DFT results

TlAuYLi in F-43m / PET-OMat-S (machine-learned potential) / minimum optical phonon frequency ω_min at the Γ point (imaginary modes negative): 96.86 cm⁻¹
Ge5Si3 in Cm / GGA-PBEsol / minimum optical phonon frequency ω_min at the Γ point (imaginary modes negative): 66.55 cm⁻¹